First-principles data

According to DFT (r2SCAN), a neutral S monovacancy (site 2 of 4) in VCsP2S7 in C2 (pure-element reservoirs, 33-atom supercell) has a formation energy E_f of 1.27 eV.

According to rMS-RPBEl, a neutral P monovacancy in Al7P2As5 in Imm2 (pure-element reservoirs, 28-atom supercell) (remark: doubtful: it includes the strain energy of another functional's geometry) has a formation energy E_f of 4.14 eV.

At the r2SCAN+D3(BJ)-ATM level, a neutral La monovacancy in a sheet of TlLaI (pure-element reservoirs, 24-atom supercell) (remark: doubtful: it includes the strain energy of another functional's geometry) shows a formation energy E_f of 3.69 eV.

According to PET-OMat-S (machine-learned potential), a neutral Pt vacancy (next to 4 Cu and 4 Pt) in Ba2Pt5Cu5 in Pmmm (24-atom cell, from the pure elements) has a formation energy E_f of 1.64 eV.

According to BLYP, a neutral interstitial N atom in SnIn4Ag3 in P3m1 (pure-element reservoirs, 32-atom supercell) (remark: doubtful: it includes the strain energy of another functional's geometry) has a formation energy E_f of 1.73 eV.

At the DFT (LDA) level, a neutral Te monovacancy (site 4 of 4) in ordered Cd0.75Zn0.25Te in Pmc21 (pure-element reservoirs, 32-atom supercell) (remark: doubtful: it includes the strain energy of another functional's geometry) shows a formation energy E_f of 3.05 eV.

At the rVV10 level, a neutral W-on-Mo antisite defect (site 1 of 2) in MoWS2Te2 in Pm (pure-element reservoirs, 24-atom supercell) shows a formation energy E_f of 0.45 eV.

At the r2SCAN+D3(BJ) level, a neutral Ni interstitial in Ni3RhSe8 in P-3m1 (pure-element reservoirs, 36-atom supercell) shows a formation energy E_f of -0.17 eV.

At the SevenNet-l3i5 (machine-learned potential) level, a neutral Ca-on-In antisite defect (10-fold site) in In8Cu4Ca in C2/m (pure-element reservoirs, 26-atom supercell) shows a formation energy E_f of -0.81 eV.

At the r2SCAN+SOC level, a neutral In monovacancy in In2Au2Pd3 in R-3m (pure-element reservoirs, 28-atom supercell) (remark: doubtful: it includes the strain energy of another functional's geometry) shows a formation energy E_f of 1.85 eV.

At the r2SCAN+rVV10 level, a neutral Te monovacancy (site 3 of 3) in CdPb5Se3Te3 in Pmm2 (pure-element reservoirs, 24-atom supercell) shows a formation energy E_f of 2.42 eV.

According to hybrid DFT (HSE06), a neutral Pd vacancy in PdPtGe in P63mc (36-atom cell, from the pure elements) (remark: doubtful: it includes the strain energy of another functional's geometry) has a formation energy E_f of 1.43 eV.

At the rVV10 level, a neutral S-on-Se antisite defect (site 3 of 3) in Zn5CdS3Se3 in Cm (pure-element reservoirs, 36-atom supercell) (remark: doubtful: it includes the strain energy of another functional's geometry) shows a formation energy E_f of -0.50 eV.

At the optB88-vdW level, a neutral Cu monovacancy (next to 3 Al, 1 Co, 3 Cu and 4 Hf) in Al2Cu3CoHf2 in P3m1 (pure-element reservoirs, 32-atom supercell) (remark: doubtful: it includes the strain energy of another functional's geometry) shows a formation energy E_f of 1.18 eV.

According to DFT (LDA), a neutral Ni monovacancy (site 2 of 8) in γ-Ni31Si12 (43-atom supercell, Si-rich conditions) (remark: doubtful: it includes the strain energy of another functional's geometry) has a formation energy E_f of 0.88 eV.

According to r2SCAN+rVV10, a neutral N monovacancy (site 4 of 6) in ordered In0.375Ga0.625N in Cm (pure-element reservoirs, 32-atom supercell) (remark: doubtful: it includes the strain energy of another functional's geometry) has a formation energy E_f of 2.83 eV.

According to DFT (r2SCAN), a neutral Ti monovacancy (next to 6 C) in Ti4C3N in Pm-3m (pure-element reservoirs, 32-atom supercell) has a formation energy E_f of 8.29 eV.

According to MS0, a neutral Sb vacancy (3-fold site) in Sr2Mg2Sb3 in P-1 (28-atom cell, from the pure elements) (remark: doubtful: it includes the strain energy of another functional's geometry) has a formation energy E_f of 2.73 eV.

According to SCAN+rVV10, a neutral P monovacancy (9-fold site) in PdMnP in P31m (pure-element reservoirs, 27-atom supercell) (remark: doubtful: it includes the strain energy of another functional's geometry) has a formation energy E_f of 2.30 eV.

According to DFT (r2SCAN), a neutral Zn monovacancy (site 5 of 5) in Zn5MgS5Se in P3m1 (pure-element reservoirs, 36-atom supercell) has a formation energy E_f of 4.70 eV.

According to SOGGA11, a neutral Bi-on-Hf antisite defect in BiTiHf in Pnma (pure-element reservoirs, 24-atom supercell) (remark: doubtful: it includes the strain energy of another functional's geometry) has a formation energy E_f of 2.13 eV.

According to TM, a neutral O monovacancy (site 3 of 3) in Sc5CO5 in C2/m (pure-element reservoirs, 33-atom supercell) (remark: doubtful: it includes the strain energy of another functional's geometry) has a formation energy E_f of 6.74 eV.

According to DFT (PBEsol), a neutral Al monovacancy (site 4 of 4) in Al4In2PSb5 in P1 (pure-element reservoirs, 24-atom supercell) (remark: doubtful) has a formation energy E_f of 2.79 eV.

According to DFT (r2SCAN), a neutral Mo monovacancy (next to 2 Mo and 6 Nb) in Mo5W2Nb5 in C2/m (pure-element reservoirs, 36-atom supercell) has a formation energy E_f of 3.58 eV.

According to MACE-MPA-0 (machine-learned potential), a neutral H interstitial in HfNbTi3C5 in R3m (40-atom cell, from the pure elements) has a formation energy E_f of 0.65 eV.

At the DFT (PBEsol) level, a neutral C monovacancy (site 4 of 6) in Zr2HfAl4C6 in R3m (pure-element reservoirs, 52-atom supercell) shows a formation energy E_f of 1.68 eV.

At the DFT (PBEsol) level, a neutral H interstitial in AlBAs2 in P1 (24-atom cell, from the pure elements) shows a formation energy E_f of 1.09 eV.

At the DFT (r2SCAN) level, a neutral Sb-on-Al antisite defect in AlInBSb3 in Imm2 (pure-element reservoirs, 30-atom supercell) shows a formation energy E_f of 2.15 eV.

According to PET-MAD-S 1.6 (machine-learned potential), a neutral Si monovacancy (site 2 of 4) in Si4C in C2/m (30-atom supercell, Si-rich conditions) has a formation energy E_f of 2.63 eV.

According to rev-vdW-DF2, a neutral N vacancy in Ti2PdN in R-3m (28-atom cell, from the pure elements) (remark: doubtful: it includes the strain energy of another functional's geometry) has a formation energy E_f of 4.69 eV.

At the GAM level, a neutral Sb monovacancy (site 1 of 3) in Ga5InAs3Sb3 in Pmm2 (pure-element reservoirs, 24-atom supercell) shows a formation energy E_f of 1.71 eV.

According to r2SCAN+SOC, a neutral Au-on-Al antisite defect (site 2 of 3) in Al4Au3MgSr2 in P-4m2 (pure-element reservoirs, 30-atom supercell) (remark: doubtful: it includes the strain energy of another functional's geometry) has a formation energy E_f of 0.63 eV.